First-principles data

## α-cristobalite SiO2(101) with 4.9 single Si-OH groups per nm², reaction O-H* + Sb(NMe2)3 → O-Sb(NMe2)2* + HNMe2 (first ligand exchange), surface cell area 1.63 nm²
ωB97M-V//r2SCAN+rVV10 results
remark: not checked against measurements
binding energy before reaction (negative if bound): -1.03 eV
energy of reaction between isolated reactants and isolated products: -1.15 eV
energy of reaction from isolated reactants to adsorbed products, before any product desorbs: -1.16 eV
ΔE_des of the gaseous product: 0.01 eV

## F-terminated Si(110) (one F per surface Si atom), etch step (*Si)SiF3 + H2O(g) → *SiH + SiF3(OH)(g) (H2O breaking the last Si-Si back bond; once the site has reacted with 2 F2), 1.25 nm² supercell
r2SCAN+rVV10 results
remark: not checked against measurements
binding energy of the reactant to the surface (negative if bound): -0.25 eV

## (2×1) Ge(100) with one bromine atom chemisorbed on each atom of the surface dimers, etch step (*Ge)2(*GeBr)GeBr + H2O(g) → (*Ge)2GeBr(OH) + *GeHBr (H2O breaking the Ge-Ge dimer bond), 1.28 nm² supercell
rev-vdW-DF2//r2SCAN+rVV10 results
remark: not checked against measurements
binding energy of the reactant to the surface (negative if bound): -0.47 eV
relative energy of the product (separated reactants = 0): 0.97 eV
E(product) − E(separated reactants) at the best site found: 0.79 eV